Simulation summary

Compound  Case  Functional  Remark  Change in adsorption energy relative to the clean surface (positive = weaker binding) [eV]
CHOH coadsorbed with acac on Ir(111) (acac preadsorbed at 3.1 nm⁻²)  1.61 nm² cell, acac: acetylacetonate  r²SCAN+rVV10//rev-vdW-DF2  the same calculation in rev-vdW-DF2 missed its lab check on clean surfaces; the layer rearranges into a lower form than its reference; the layer has a lower arrangement that the search missed; the search may have missed a lower arrangement of the layer; the clean surface's cell may differ in width  0.98
NO on EtCp-precovered Rh(111) (1.9 EtCp/nm²)  periodic surface cell of 1.57 square nanometres  r²SCAN+rVV10//rev-vdW-DF2  the same calculation in rev-vdW-DF2 missed its lab check on clean surfaces; the slab's lower magnetic state isn't used; the clean surface's cell may differ in width  -0.13